Calculated properties

Crystal  Symmetry  System  Method  Minimum C–C separation [Å]
tetragonal Y$_2$Sc$_4$In$_2$CN$_7$  I$\bar{4}$2m, tetragonal  intermediate pair configuration  PBE  4.438